DD-RSH-CAM predicts that a P-for-Be substitution in wurtzite beryllium monoxide has a distance from the P atom to its nearest neighbour, O (charge -1) of 1.88 Å, a displacement of the P atom from the lattice site (charge -1) of 0.44 Å, a distance from the P atom to its nearest neighbour, O (charge -2) of 1.66 Å, a displacement of the P atom from the lattice site (charge -2) of 0.87 Å, a distance from the P atom to its nearest neighbour, O (charge -3) of 1.82 Å and a displacement of the P atom from the lattice site (charge -3) of 0.87 Å.
HSE06 gives P on O's site in rhombohedral YOF [R-3m] a distance from the P atom to its nearest neighbour, O (charge +5) of 1.57 Å, a displacement of the P atom from the lattice site (charge +5) of 0.79 Å, a distance from the P atom to its nearest neighbour, O (charge +3) of 1.66 Å, a displacement of the P atom from the lattice site (charge +3) of 0.70 Å, a distance from the P atom to its nearest neighbour, O (charge +1) of 1.79 Å and a displacement of the P atom from the lattice site (charge +1) of 0.50 Å.
DD-RSH-CAM predicts that a P-for-Ti substitution in rhombohedral Pb2ZrTiO6 (lead zirconate titanate 50/50) [R3m] has a distance from the P atom to its nearest neighbour, O (charge +1) of 1.65 Å, a displacement of the P atom from the lattice site (charge +1) of 0.18 Å, a distance from the P atom to its nearest neighbour, O (charge -1) of 1.54 Å and a displacement of the P atom from the lattice site (charge -1) of 1.41 Å.
DD-RSH-CAM gives P in an interstitial position in rutile (titanium(IV) oxide) (remark: this charge state isn't settled) a distance from the P atom to its nearest neighbour, O (charge +5) of 1.52 Å and a distance from the P atom to its nearest neighbour, O (charge +4) of 1.52 Å.
r2SCAN gives a P-for-Si substitution in zircon (ZrSiO4) a distance from the P atom to its nearest neighbour, O (charge 0) of 1.51 Å, a displacement of the P atom from the lattice site (charge 0) of 0.03 Å, a distance from the P atom to its nearest neighbour, O (charge -1) of 1.56 Å and a displacement of the P atom from the lattice site (charge -1) of 1.09 Å.
HSE06 gives a P-for-O substitution in orthorhombic HfZrO4 (hafnium zirconate) [Cmmm] (Wyckoff 4g, CN = 1 (Hf) + 2 (Zr), ⟨d⟩ = 2.10 Å) a distance from the P atom to its nearest neighbour, O (charge +5) of 1.57 Å, a displacement of the P atom from the lattice site (charge +5) of 1.74 Å, a distance from the P atom to its nearest neighbour, O (charge +3) of 1.64 Å, a displacement of the P atom from the lattice site (charge +3) of 1.66 Å, a distance from the P atom to its nearest neighbour, Hf (charge -1) of 2.43 Å and a displacement of the P atom from the lattice site (charge -1) of 0.78 Å.
HSE06 gives a P-for-Hf substitution in zircon-type hafnium(IV) silicate a distance from the P atom to its nearest neighbour, O (charge -3) of 1.80 Å and a displacement of the P atom from the lattice site (charge -3) of 0.57 Å.
HSE06 gives interstitial P in cubic Sc2O3 [Ia-3] a distance from the P atom to its nearest neighbour, O (charge +5) of 1.53 Å, a distance from the P atom to its nearest neighbour, O (charge +3) of 1.61 Å, a distance from the P atom to its nearest neighbour, O (charge +1) of 1.71 Å and a distance from the P atom to its nearest neighbour, O (charge -1) of 1.66 Å.
r2SCAN gives a P-for-O substitution in m-hafnium(IV) oxide (4e site, 3 Hf + 1 O neighbors, mean distance 2.19 Å) a distance from the P atom to its nearest neighbour, O (charge +5) of 1.58 Å, a displacement of the P atom from the lattice site (charge +5) of 1.34 Å, a distance from the P atom to its nearest neighbour, O (charge +3) of 1.66 Å, a displacement of the P atom from the lattice site (charge +3) of 1.33 Å, a distance from the P atom to its nearest neighbour, O (charge +1) of 1.79 Å and a displacement of the P atom from the lattice site (charge +1) of 1.33 Å.